First-principles data

At the r2SCAN+rVV10 level, gold-197 Mössbauer spectra of Rb<sub>4</sub>AuH<sub>3</sub> (Pmmm, orthorhombic) shows a quadrupolar splitting for Au of -0.34 mm/s, a V<sub>zz</sub>(Au) of -3.07 ×10²¹ V/m² and an EFG asymmetry parameter η at the Au site of 0.50.

At the r2SCAN meta-GGA level, iridium-193 Mössbauer spectra of ScNiIr<sub>2</sub>B (P4/mmm, tetragonal) shows a quadrupolar splitting for Ir of -3.14 mm/s, a V<sub>zz</sub>(Ir) of -19.1 ×10²¹ V/m² and an EFG asymmetry parameter η at the Ir site of 0.65.

According to r2SCAN meta-GGA, gold-197 Mössbauer spectra of Hf<sub>2</sub>Pd<sub>2</sub>Au (Cmcm, orthorhombic) has a quadrupolar splitting for Au of -1.39 mm/s, a V<sub>zz</sub>(Au) of -13.1 ×10²¹ V/m² and an EFG asymmetry parameter η at the Au site of 0.07.

At the r2SCAN meta-GGA level, gold-197 Mössbauer spectra of Hf<sub>2</sub>Pt<sub>9</sub>Au (P4/mmm, tetragonal) shows a quadrupolar splitting for Au of 0.42 mm/s.